DFT results

| Formula | Symmetry | System | Functional | Remark | Result |
|---|---|---|---|---|---|
| N_S in free-standing monolayer 2H-MoS₂ under 2% biaxial compressive strain | - | - | dielectric-dependent range-separated hybrid r²SCAN | a charge is only barely stable; such values missed their lab check | transition level above valence band (+1/0) 0.10 eV; transition level below conduction band (+1/0) 2.91 eV; transition level relative to the vacuum level (+1/0) -6.47 eV |
| gas-phase ligand exchange PtH2(MeCp)(CH3) + AlH3 → PtH3(MeCp) + AlH2(CH3) | - | - | ωB97M-V//ωB97X-D3(BJ) | not checked against measurements; part of the path wasn't followed, so the barrier may be higher | transition-state enthalpy at 298 K (relative to the separated reactants, singlet path, step 1 of 2) 25.8 kJ/mol |
| Ru substituting for Cu at the Σ5 (310)[001] symmetric tilt grain boundary in fcc Cu | - | one Ru atom per 0.20 nm² of boundary, pulled along its normal at 0 K with the lateral lattice held, 40-site bicrystal 3.6 Å across at its narrowest with boundaries 12 Å apart | r2SCAN | - | mean lateral stress (at the highest normal stress, tension positive) 13.2 GPa; shear stress on the boundary plane (at the highest normal stress) 0.0 GPa |
| RuAl | Pm3̄m, no. 221 | randomly distributed W_Al substitutional defects, 12% of Al sites, equivalent to 6.1 per 100 total lattice sites, no thermal vibrations, isotropic average | LDA + Kubo-Greenwood on PBEsol geometries | - | residual resistivity 32.9 μΩ cm; residual resistivity per defect concentration 5.4 μΩ cm per % of sites |
| added carbon atom in amorphous TiN | - | one supercell, lowest-energy site, neighbors Ti 2.10, Ti 2.12, Ti 2.13, Ti 2.15, Ti 2.20, Ti 2.28 Å, no zero-point energy | PBEsol on rescaled r²SCAN geometries | not checked against measurements; a site's energy may be too low, if the glass itself settled; a most stable site has a host atom moved to another place, and a lower one may have been missed; a learned potential made the glass | solution energy at the most stable site (per atom, from diamond) -0.59 eV |
| amorphous 1:2:1 indium-gallium-zinc oxide | - | In atom (bonded to 4 O; to 5 O without the defect; 3.40 Å from the defect) at an O vacancy (charge 0; the missing O was bonded to 1 In, 1 Ga and 1 Zn; nearest metals In at 1.3 Å, Ga at 1.7 Å, Zn at 3.2 Å, In at 3.4 Å and Zn at 3.5 Å) | r2SCAN | such values missed their lab check, which had only other elements; a learned potential made the glass; includes a lasting rearrangement of the glass | quadrupole coupling C_Q of ¹¹⁵In -210 MHz; field-gradient asymmetry η 0.86 |
| gas-phase protolysis Pt(CH3)3Cp + HBr → Pt(CH3)2CpBr + CH4 | - | - | PBE0-D3(BJ)//ωB97X-D3(BJ) | the same calculation in ωB97M-V missed its lab check on activation energies | transition-state enthalpy at 298 K (relative to the separated reactants, singlet path, step 1 of 2) 84.3 kJ/mol |
| O vacancy near the interface of Hf₀.₅Zr₀.₅O₂/SiO₂ on Si(001) | - | 3.6 Å into the amorphous Hf0.5Zr0.5O2 from interface 2, the first interface of SiO2 with Hf0.5Zr0.5O2, at a site bonded to 1 Hf + 3 Zr, Fermi level at the VBM of Si, against O2 molecules | HSE06 | one site in one model; a nearby site is lower; a lower state of another sort isn't counted; not checked against measurements | formation energy (charge +1) 4.42 eV |
| TiSi₂ | Cmcm, no. 63 | boron trapped by the titanium vacancy, 3 Si and 3 Ti around the B atom, Si of the host moved out of lattice position | r2SCAN | not checked against measurements | binding energy of interstitial B to the vacancy (positive if they attract, without zero-point energy) 0.76 eV; binding energy of interstitial B to the vacancy (positive if they attract, with zero-point energy) 0.80 eV |
| amorphous 1:4:1 indium-gallium-zinc oxide | - | O atom (bonded to 1 In, 1 Ga and 1 Zn; 3.64 Å from the defect) at interstitial H (charge +1; as a hydroxyl; nearest metals Ga at 2.4 Å, Ga at 2.4 Å, Zn at 2.4 Å, Ga at 2.8 Å and Zn at 3.1 Å) | r2SCAN | such values missed their lab check; a learned potential made the glass; the sign means little, as η is near 1 | quadrupole coupling C_Q of ¹⁷O 5.46 MHz; field-gradient asymmetry η 0.90 |
| nickel segregated at the Mo(110)∥N-terminated wz-AlN(0001̄) coincidence interface | - | most open Mo site, solute density 1/0.84 nm⁻², coincidence cell 6:5, twist 19.5°, ε(AlN) = 1.4%, -0.6% | r2SCAN | not checked against measurements; an idealized interface, with no sites tried inside the AlN | segregation energy from a substitutional site in bulk Mo (negative if bound) -0.09 eV |
| the reaction AlH(CH3)2* → AlH(CH3)* + CH3* on Al/Ni-terminated NiAl(110) precovered with 3.0 (EtCp) per nm² | - | 1.64 nm² cell | harmonic transition-state theory on RPBE//rev-vdW-DF2 | an adsorbed state may be short-lived; the saddle has no imaginary mode on a rigid slab | log10 of the backward rate constant in s⁻¹ (300 °C, per site at unit coverages) 5.2 |
| amorphous 3:2:1 indium-gallium-zinc oxide | - | O atom (bonded to 2 In and 1 Ga; 3.58 Å from the defect) at an O vacancy (charge +2; the missing O was bonded to 1 In and 2 Ga; nearest metals Ga at 1.7 Å, In at 2.4 Å, Ga at 2.9 Å, Ga at 3.0 Å and In at 3.4 Å) | HSE06 on r²SCAN geometries | such values missed their lab check; a learned potential made the glass; includes a lasting rearrangement of the glass | quadrupole coupling C_Q of ¹⁷O 6.20 MHz |
| the reaction CN* → C* + N* on Ru/Si-terminated CsCl-type RuSi(110) precovered with 14.4 Si per nm² | - | 0.97 nm² cell | harmonic transition-state theory on r²SCAN+rVV10//rev-vdW-DF2 | the same calculation in rev-vdW-DF2 missed its lab check on clean surfaces' barriers; the surface itself rearranges; an adsorbed state may be short-lived; only an estimate, as no saddle converged | log10 of the forward rate constant in s⁻¹ (200 °C) -1.2; log10 of the forward rate constant in s⁻¹ (300 °C) 0.9; log10 of the forward rate constant in s⁻¹ (400 °C) 2.5 |
| Nb₄N₃ | I4/mmm, no. 139 | Cd diffusion by exchange with a vacancy, occupying the Nb lattice site, associated with a missing Nb atom | optB86b-vdW on r²SCAN geometries | not checked against measurements; activation energies built on it missed their lab check | migration barrier (within the (001) plane) 3.51 eV; upper bound on the migration barrier (in all three dimensions) 4.03 eV; top of the highest hop in which the guest moves (above the lowest guest-vacancy pair) 2.18 eV |
| Al(CH3CH(CH2)CH3)3 adsorbed on Al/Sc-terminated Al3Sc(111) precovered with 3.4 N(CH3)2 per nm² | - | 2.03 nm² of surface per periodic cell | optB88-vdW//rev-vdW-DF2 | the same calculation in rev-vdW-DF2 missed its lab check on clean surfaces; it binds differently on the clean surface | change in adsorption energy from the clean surface (positive if weaker) 0.95 eV |
| surface reaction CH₂CCH₂* → CH₂CCH* + H* over η2-CuAl(001) (Al/Cu termination, b < c < a setting) | - | - | harmonic transition-state theory on rev-vdW-DF2 | this method missed its lab check on barriers | log10 of the forward rate constant in s⁻¹ (200 °C) -2.9; log10 of the forward rate constant in s⁻¹ (300 °C) -0.1; log10 of the forward rate constant in s⁻¹ (400 °C) 1.9; log10 of the backward rate constant in s⁻¹ (300 °C, per site at unit coverages) 5.9; log10 of the reaction probability per collision from the gas (300 °C) 0.0 |
| amorphous indium-gallium oxide (1:1 In:Ga) | - | In atom (neighbours O at 2.03, 2.14, 2.17, 2.21 and 2.61 Å; H at 1.85 Å; nearest metal In at 3.20 Å; 1.85 Å from the defect) at an O vacancy holding two H (charge 0; as two H on metals; the missing O was bonded to 3 Ga; nearest metals Ga at 1.6 Å, Ga at 2.1 Å, Ga at 2.4 Å, In at 3.3 Å and Ga at 3.4 Å) | HSE06 ΔSCF on r²SCAN geometries | not checked against measurements; a learned potential made the glass; includes a lasting rearrangement of the glass | core-level In 3d binding-energy shift (relative to its element's mean in the defect-free film) -0.35 eV |
| Hf solute at the Σ13 (510)/[001] symmetrical tilt grain boundary of bcc Mo | - | solute coverage of one atom per 0.76 nm² | PBEsol | only its sign in r2SCAN was checked against measurements | Rice-Wang change in the work of separation per solute atom (negative if embrittling) (solute at its most stable site on either fracture surface) 0.14 eV |
| P monomer on Ag(111) | - | - | transition-state theory on RPBE with r²SCAN+rVV10's prefactor | the same calculation in r2SCAN+rVV10 missed its lab check on barriers | rate per path of hopping in the easiest direction (25 °C) 6.1e+10 s⁻¹; rate per path of hopping in the easiest direction (100 °C) 1.4e+11 s⁻¹ |
| Y–Ce co-doped polar o-phase HfO₂ (Pca2_1) with Y on 6.25% and Ce on 3.12% of cation sites, compensated by vacancies on 1.56% of O sites | - | σ = 0, single SQS configuration, Hf₂₉Y₂CeO₆₃ | r²SCAN+rVV10 | not checked against measurements | mean optical permittivity 4.75 |
| OH-terminated α-cristobalite SiO₂(101) with 4.9 OH nm⁻² as single silanols | - | reaction Mg-O-H* + SiMe3(NMe2) → Mg-O-SiMe3* + HNMe2 (next cycle's ligand exchange; following O-H* + MgCp2 → O-Mg(C5H5)* + CpH and then O-Mg(C5H5)* + H2O → O-Mg(OH)* + CpH; the grafted Mg is bonded to two O and one OH of the surface), calculated in a cell of 1.63 square nanometers | HSE06-D3(BJ)//r²SCAN+rVV10 | the reference surface relaxed to a lower form; the saddle covers only part of the step; the starting fragment isn't quite the equation's | computed gap of the thin slab with its surface states (at the transition state) 5.74 eV |
| Ti5Si3 | P63/mcm | Mn5Si3-type structure, in tension along [10-10], other stresses relaxed | r2SCAN | - | transverse strain (along [-12-10], at 1% tensile strain) -0.4 %; transverse strain (along [-12-10], at 2.5% tensile strain) -0.9 %; transverse strain (along [-12-10], at 5% tensile strain) -1.6 %; transverse strain (along [-12-10], at 7.5% tensile strain) -2.3 %; transverse strain (along [-12-10], at 10% tensile strain) -2.9 %; transverse strain (along [-12-10], at 12.5% tensile strain) -3.5 % |
| germanium (100) surface (2×1) whose dimers each carry one hydrogen atom and one OH group, with all the groups on the same side of the row | - | C atom (in C2H6Al; bonded to 3 H and Al; one of 2 alike) of the adsorbed product of the step O-H* + AlMe3 → O-AlMe2* + CH4, coverage = 0.78/nm2 | PBEsol ΔSCF on r²SCAN+rVV10 geometries | not checked against measurements; the product may have lower forms | core-level C 1s binding-energy shift (relative to C bonded to 3 H and Al in gaseous AlMe3) -1.70 eV |